Calculated properties

r2SCAN gives an O atom (neighbours Ga at 1.88 Å (which has 4 O), Ga at 1.92 Å (4 O), In at 2.23 Å (4 O); 2.97 Å from the defect) at an O vacancy holding one H (charge 0; as H on metal; the missing O was bonded to 1 In and 2 Ga; nearest metals Ga at 1.7 Å, Ga at 1.7 Å, Zn at 2.9 Å, In at 3.4 Å and Zn at 3.5 Å) in a-InGaZnO4 (cooling rate 270 K/ps) (remark: a learned potential made the glass; this form is never the stable one in HSE06) a net s spin on the atom (in its PAW sphere) of 0.006 electrons and a net p spin on the atom (in its PAW sphere) of 0.053 electrons.